compound & symmetry & system & method & remark & result \\
\hline
monoclinic NiAuSn$_3$ & P2$_1$/c & (110) face, 9.2-Å-thick slab & DFT (r2SCAN) & - & surface energy 0.4 J/m2 \\
tetragonal Fe$_3$Co$_2$ & P4/mmm & - & DFT (r2SCAN) & - & volume 11 Å³/atom \\
monoclinic Cd$_2$Hg$_4$Se$_3$Te$_3$ & Cm & - & DFT (r2SCAN) & - & lattice constant a 7.780 Å; lattice constant b 13.54 Å; lattice constant c 7.788 Å \\
monoclinic NaLiScSbS$_4$ & P2/m & - & LDA (VWN) & - & calculated band gap 1.2 eV \\
monoclinic ScBiS$_2$ & C2/c & (010) face, 9.1-Å-thick slab & hybrid DFT (HSE06) & - & density of states within about 0.4 eV of the Fermi level 0.171 states/eV per atom \\
orthorhombic FrGaP & Immm & - & PET-MAD-S 1.6 (machine-learned potential) & - & bulk modulus 24 GPa \\
La2ZnIrO6(010) slab & P21/c, No. 14 & slab thickness = 11.5 Å & DFT (PBEsol) & doubtful: two programs disagree under PBEsol & density of states within about 0.2 eV of the Fermi level 0.487 states/eV per atom; spin polarisation near the Fermi level -60.08 %; largest spin moment on one atom 0.509 μB \\
tetragonal TiNb$_2$Cu & P4mm & - & DFT-LDA & - & density of states within about 0.2 eV of the Fermi level 0.975 states/eV per atom; mean Fermi velocity 3.289 10⁵ m/s \\
VPd2Cu & Fmmm & Cr substituting for V, 1 in 8 & DFT (PBEsol) & - & density of states within about 0.4 eV of the Fermi level 0.786 states/eV per atom; spin polarisation near the Fermi level 0.78 %; net spin moment of the cell 1.573 μB; largest spin moment on one atom 2.913 μB \\
monoclinic Sr$_3$Mg$_2$Zn$_7$ & C2/m & (100) face, 9.3-Å-thick slab & DFT (PBEsol) & - & density of states within about 0.2 eV of the Fermi level 0.584 states/eV per atom \\
tetragonal Ti$_3$Co$_5$Al$_2$ & P4/mmm & (110) face, 4.1-Å-thick slab & DFT (PBEsol) & - & density of states within about 0.2 eV of the Fermi level 0.796 states/eV per atom; largest spin moment on one atom 0.000 μB \\
V2CoRu & P4/mmm & - & DFT (r2SCAN) & - & calculated band gap 0.0 eV \\
tetragonal ScVFe$_2$ & P4/mmm & (110) face, 4.1-Å-thick slab & DFT (PBEsol) & doubtful & density of states within about 0.2 eV of the Fermi level 0.988 states/eV per atom; spin polarisation near the Fermi level -20.68 %; largest spin moment on one atom 1.589 μB \\
trigonal Mn$_2$Fe$_3$Al$_4$ & P$\bar{3}$m1 & - & DFT (PBEsol) & - & elastic constant C13 58.20 GPa; elastic constant C33 383.8 GPa; elastic constant C44 56.48 GPa; largest spin moment on one atom 1.721 μB; Poisson's ratio (Hill average) 0.308; longitudinal speed of sound in a polycrystal 6.522 km/s \\
SrAu5Zn & I-4m2 & - & PET-MAD-S 1.6 (machine-learned potential) & - & elastic constant C11 79.53 GPa; elastic constant C12 130.6 GPa; elastic constant C13 65.11 GPa; elastic constant C33 166.5 GPa; elastic constant C44 16.73 GPa \\
Zr3V2C5 & C2/m & neutral C vacancy (next to 1 V and 5 Zr), 30-atom cell & HISS & - & density of states within about 0.4 eV of the Fermi level 0.250 states/eV per atom \\
orthorhombic RhPt$_2$B & Pmmn & (100) face, 5.6-Å-thick slab & DFT (r2SCAN) & doubtful: the cells may differ in a second way, such as a distortion that only some of them made, so their differences needn't come from the stated change & density of states within about 0.2 eV of the Fermi level 0.758 states/eV per atom \\
VMoC & Pca21 & B substituting for C, 1 in 8 & DFT (PBEsol) & - & density of states within about 0.4 eV of the Fermi level 0.535 states/eV per atom \\
triclinic SrGe$_2$O$_5$ & P$\bar{1}$ & - & DD-r²SCANH & - & calculated widest gap near the Fermi level 5.804 eV; calculated gap between filled and empty levels 5.804 eV \\
tetragonal Ir$_3$InAl$_2$ & P4/mmm & neutral Ir-on-Al antisite, 24-atom supercell, elemental reference states & DFT-LDA & doubtful: it includes the strain energy of another functional's geometry & formation energy 3.5 eV \\
hexagonal SmAgPb & P6$_3$mc & - & hybrid DFT (HSE06) & - & spin polarisation near the Fermi level 78.51 %; largest spin moment on one atom 5.308 μB \\
cubic RuPdSb & F$\bar{4}$3m & - & optB88-vdW & - & density of states within about 0.4 eV of the Fermi level 0.667 states/eV per atom \\
HfTi2VO8 & Cm & neutral Ti vacancy (6-fold site), 36-atom cell, from the pure elements & DFT (r2SCAN) & - & formation energy 10.5 eV \\
IrRhAl2 & Fm-3m & - & hybrid DFT (HSE06) & - & calculated band gap 0.0 eV \\
hexagonal Ni$_6$In$_2$BiSb & P$\bar{6}$m2 & neutral Sb-on-In antisite, 30-atom supercell, elemental reference states & hybrid DFT (HSE06) & doubtful: it includes the strain energy of another functional's geometry & formation energy -0.5 eV \\
orthorhombic YScTi$_2$V$_2$Ir$_4$ & C222 & - & hybrid DFT (HSE06) & - & volume 18 Å³/atom \\
Ca2TiPt3Si4 & P-4m2 & neutral Si vacancy (site 2 of 3), 40-atom cell, from the pure elements & AM05 & doubtful: it includes the strain energy of another functional's geometry & formation energy 1.8 eV \\
K2CaSn2S4 & C2/m & (100) surface, 6.5 Å film & HISS & - & electron affinity 2.3 eV \\
tetragonal Nb$_4$Pd$_5$ & I4/mmm & - & DFT (PBEsol) & - & density of states within about 0.4 eV of the Fermi level 0.840 states/eV per atom \\
orthorhombic Mn$_5$FeCo$_6$ & Cmmm & (010) face, 11.9-Å-thick slab & hybrid DFT (HSE06) & - & calculated band gap 0.0 eV \\
tetragonal CsRbSe & P4/nmm & - & DSH & - & calculated band gap 3.8 eV \\
rhombohedral ScSbO$_3$ & R3m & - & hybrid DFT (HSE06) & - & lattice constant a 5.845 Å; lattice constant c 7.510 Å; density 4.814 g/cm³; mean distance to the nearest neighbour 2.001 Å; mean distance from Sb to its 3 nearest neighbours 1.995 Å \\